Calculated properties

Formula; System; Theory; Remark; Isotropic ²⁹Si hyperfine coupling a [MHz]; Axial ²⁹Si hyperfine coupling b (A∥ = a + 2b) [MHz]
diamond cubic Si; Fe interstitial, charge +1, spin 3/2, about C3v symmetry, nucleus: Si with 4 Si at 2.36 to 2.42 Å and 1 Fe at 2.70 Å, 2.7 Å from the atom with the most spin, mean of 3 alike; PBEsol on HSE06 geometries; the isotropic part lacks core polarization; -3.82; -0.87